Computed values

Calculations on tetrakis(ethylmethylamido)hafnium adsorbed on bare Cu(111) (1.48 nm² cell) with rev-vdW-DF2//r²SCAN+rVV10 (remark: this method missed its lab check on desorption) yield an adsorption energy for molecular (undissociated) adsorption, negative if favorable of -1.32 eV.
With optB88-vdW//r²SCAN+rVV10, we obtain for tetrakis(dimethylamido)hafnium adsorbed on TiN(111) surface with 1 ML of NH at the lattice positions of the next N layer (0.93 nm² cell) (remark: not checked against measurements) an adsorption energy for molecular (undissociated) adsorption, negative if favorable of -1.11 eV.
Calculations on trichloro(cyclopentadienyl)hafnium adsorbed on a full inhibitor layer of bis(dimethylamino)dimethylsilane (bound by SiMe2(NMe2)2 + H* → SiC4H12N* + C2H7N; 2.1 per nm²) on non-crystalline SiO2 with 4.1 surface OH groups per square nanometer (1.45 nm² cell) with ωB97M-V//r²SCAN+rVV10 (remark: not checked against measurements; one patch of a glass that a learned potential made; the slab has a lower form) yield an adsorption energy for molecular (undissociated) adsorption, negative if favorable of -0.87 eV.
Calculations on MoCl5 adsorbed on a full inhibitor layer of acetic acid (bound by AcOH + NH2* → C2H3O2* + NH3; 4.3 per nm²) on NH2/NH-terminated amorphous Si3N4 (4.3 NH2/nm², 4.3 NH/nm²) (1.16 nm² cell) with r²SCAN+rVV10 (remark: not checked against measurements; one patch of a glass that a learned potential made; the slab has a lower form) yield an adsorption energy for molecular (undissociated) adsorption, negative if favorable of -0.86 eV.
With RPBE//r²SCAN+rVV10, we obtain for Mo(C6H6)2 adsorbed on bare Mo(110) (1.12 nm² cell) (remark: not checked against measurements; a structure isn't fully relaxed; crowded by its periodic images; the adsorbed molecule has a nearly broken bond) an adsorption energy for molecular (undissociated) adsorption, negative if favorable of -1.05 eV.
With r²SCAN+rVV10, we obtain for MoCl5 adsorbed on a full inhibitor layer of butyl(dimethylamino)dimethylsilane (bound by SiMe2(nBu)(NMe2) + H* → SiC6H15* + C2H7N; 2.7 per nm²), less one molecule per cell, on non-crystalline Al2O3 with 7.2 surface OH groups per square nanometer (1.11 nm² cell) (remark: not checked against measurements; one patch of a glass that a learned potential made; the reference layer relaxed to a lower form; the slab has a lower form) an adsorption energy for molecular (undissociated) adsorption, negative if favorable of -1.22 eV.
Calculations on HfCl4 adsorbed on a full inhibitor layer of ethanol (bound by EtOH + OH* → C2H5O* + H2O; 4.7 per nm²), less one molecule per cell, on non-crystalline Ta2O5 with 4.7 surface OH groups per square nanometer (1.27 nm² cell) with HSE06-D3(BJ)//r²SCAN+rVV10 (remark: not checked against measurements; one patch of a glass that a learned potential made; the slab has a lower form) yield an adsorption energy for molecular (undissociated) adsorption, negative if favorable of -1.41 eV.
Calculations on bis(2,4-dimethylpentadienyl)ruthenium adsorbed on amorphous HfO2 with 6.7 OH per nm² (1.19 nm² cell) with HSE06-D3(BJ)//r²SCAN+rVV10 (remark: not checked against measurements; one patch of a glass that a learned potential made) yield an adsorption energy for molecular (undissociated) adsorption, negative if favorable of -1.72 eV.
With HSE06-D3(BJ)//r²SCAN+rVV10, we obtain for HfCl4 adsorbed on a full inhibitor layer of (dimethylamino)trimethylsilane (bound by SiMe3(NMe2) + H* → SiC3H9* + C2H7N; 3.4 per nm²), less one molecule per cell, on amorphous TiO2 with 4.1 OH per nm² (1.46 nm² cell) (remark: not checked against measurements; includes a rearrangement of the surface; one patch of a glass that a learned potential made) an adsorption energy for molecular (undissociated) adsorption, negative if favorable of -1.93 eV.
With optB88-vdW//r²SCAN+rVV10, we obtain for MoO2Cl2 adsorbed on a full inhibitor layer of acetic acid (bound by AcOH + OH* → C2H3O2* + H2O; 4.5 per nm²) on hydroxylated (-111) surface of monoclinic ZrO2, with 4.5 bridging OH groups per nm² (1.33 nm² cell) (remark: not checked against measurements; includes a rearrangement of the surface) an adsorption energy for molecular (undissociated) adsorption, negative if favorable of -1.61 eV.
Calculations on tetrakis(dimethylamido)hafnium adsorbed on a full inhibitor layer of 1,2,4-triazole (bound by triazole → C2H3N3*; 2.7 per nm²), less one molecule per cell, on clean W(110) surface (1.48 nm² cell) with rev-vdW-DF2//r²SCAN+rVV10 (remark: not checked against measurements) yield an adsorption energy for molecular (undissociated) adsorption, negative if favorable of -1.65 eV.
Calculations on tetrakis(dimethylamido)hafnium adsorbed on a full inhibitor layer of bis(dimethylamino)dimethylsilane (bound by SiMe2(NMe2)2 + H* → SiC4H12N* + C2H7N; 1.4 per nm²), less one molecule per cell, on Cu2O(100) with 5.6 bridging OH per nm² (a model of copper's native oxide) (1.43 nm² cell) with optB88-vdW//r²SCAN+rVV10 (remark: not checked against measurements) yield an adsorption energy for molecular (undissociated) adsorption, negative if favorable of -1.60 eV.
With r²SCAN+rVV10, we obtain for dichlorobis(cyclopentadienyl)hafnium adsorbed on a full inhibitor layer of bis(dimethylamino)dimethylsilane (bound by SiMe2(NMe2)2 → SiC6H17N2* + ½ H2; 1.9 per nm²) on clean Ru(0001) surface (1.57 nm² cell) (remark: not checked against measurements) an adsorption energy for molecular (undissociated) adsorption, negative if favorable of -0.65 eV.
Calculations on aniline adsorbed on Co(0001), with a full layer of H in fcc hollows (0.84 nm² cell) with rev-vdW-DF2//r²SCAN+rVV10 (remark: not checked against measurements) yield an adsorption energy for molecular (undissociated) adsorption, negative if favorable of -0.63 eV.
With r²SCAN+rVV10, we obtain for MoO2Cl2 adsorbed on a full inhibitor layer of butanethiol (bound by BuSH + OH* → C4H9S* + H2O; 4.1 per nm²), less one molecule per cell, on amorphous MoO3 with an OH density of 4.1 nm⁻², as a model of native Mo oxide (1.46 nm² cell) (remark: not checked against measurements; one patch of a glass that a learned potential made) an adsorption energy for molecular (undissociated) adsorption, negative if favorable of -1.00 eV.
Calculations on tetrakis(dimethylamido)hafnium adsorbed on a-Si2N2O surface with 1.7 NH2 nm⁻², 3.4 OH nm⁻² and 3.4 NH nm⁻² (1.18 nm² cell) with r²SCAN+rVV10 (remark: not checked against measurements; crowded by its periodic images; one patch of a glass that a learned potential made; the adsorbed molecule has a nearly broken bond; the slab has a lower form) yield an adsorption energy for molecular (undissociated) adsorption, negative if favorable of -1.54 eV.
With optB88-vdW//r²SCAN+rVV10, we obtain for PH3 adsorbed on adsorbate-free Si0.5Ge0.5(100) with p(2×2) dimer buckling (1.22 nm² cell) (remark: not checked against measurements; one random arrangement of the alloy) an adsorption energy for molecular (undissociated) adsorption, negative if favorable of -1.07 eV.